Computed values

Q: What does LDA give for the (10-10) surface of SnCoU [P-62m] (film thickness 12.0 Å)?
A: The net magnetization is 0.7 μB/atom.

Q: What does HSE06 give for a freestanding sheet of MoAg2Br6 [R-3] (2-layer)?
A: The net magnetization is 0.2 μB/atom.

Q: What does PBEsol give for a slab model of the (101) surface of Ga2Co4Mn2C (thickness ≈ 8 Å, indices referred to the ordered cell, Rh substituted for the outermost Co)?
A: The net magnetization is 0.7 μB/atom.

Q: What does HSE06 give for Mn2Pt5NiLa4Si8 [Fmm2]?
A: The net magnetization is 0.4 μB/atom.

Q: What does PBEsol give for the (100) surface of Ag2Au8Cr [P-1] (film thickness 9.8 Å) (remark: not the ground state)?
A: The net magnetization is 0.4 μB/atom.

Task: estimate the HSE06 result for Ag2TbSi2 [I4/mmm].
Answer: net magnetization 1.2 μB/atom

Task: estimate the r2SCAN+D3(BJ) result for a freestanding sheet of RuI3 [P-31m] (1 monolayer).
Answer: net magnetization 0.2 μB/atom

Task: estimate the PBEsol result for the (110) surface of MgMnRhPt [F-43m] (4.3 Å film).
Answer: net magnetization 1.0 μB/atom

Q: What does PBEsol give for a slab model of the (110) surface of PtLa (approximately 13 Å thick, with Sm on the outermost La sites)?
A: The net magnetization is 1.0 μB/atom.

Q: What does PBEsol give for Mn6BSi2 [P-62m]?
A: The net magnetization is 0.8 μB/atom.

Q: What does r2SCAN give for the (010) surface of FeMnGe [Pmmn] (film thickness 7.5 Å)?
A: The net magnetization is 2.1 μB/atom.

Task: estimate the HSE06 result for Y2FeIrGa4 [Amm2] (remark: not the ground state).
Answer: net magnetization 0.4 μB/atom

Q: What does r2SCAN give for the (010) surface of ReInSr2O6 [P2_1/c] (film thickness 8.6 Å)?
A: The net magnetization is 0.2 μB/atom.

Task: estimate the r2SCAN result for the (101) surface of Ti3CoPd2 [P4/mmm] (10.8 Å film) (remark: doubtful).
Answer: net magnetization 0.2 μB/atom

Task: estimate the PBEsol result for the (110) surface of MnRhSb [F-43m] (6.4 Å film).
Answer: net magnetization 1.3 μB/atom

Task: estimate the HSE06 result for the (100) surface of Cr2Zr3N5 [C2/m] (film thickness 8.8 Å).
Answer: net magnetization 0.7 μB/atom

Q: What does BLYP give for AlCo8 [I4/mmm]?
A: The net magnetization is 1.3 μB/atom.

Task: estimate the HSE06 result for CrTe3Se8 [P-3m1].
Answer: net magnetization 0.2 μB/atom

Q: What does HSE06 give for the (100) surface of orthorhombic perovskite VCaO3 (film thickness 8.0 Å)?
A: The net magnetization is 0.2 μB/atom.

Task: estimate the HSE06 result for a (11-20) film of LiCrSe2 (about 7 Å thick ({110} on the underlying cubic axes), with Cu for the outermost Li).
Answer: net magnetization 0.8 μB/atom

Q: What does WC give for the (110) surface of CoRuTiGe [F-43m] (film thickness 8.4 Å)?
A: The net magnetization is 0.0 μB/atom.

Q: What does HSE06 give for the (001) surface of RhNi5Cu6 [P2/m] (18.4 Å film) (remark: doubtful: the cells may be in different spin or electronic states, so their differences needn't come from the stated change)?
A: The net magnetization is 0.4 μB/atom.

Task: estimate the PBEsol result for Li2UN2 [P-3m1].
Answer: net magnetization 0.3 μB/atom

Task: estimate the HSE06 result for ZnFe2Ba3O9 [P-3m1].
Answer: net magnetization 0.4 μB/atom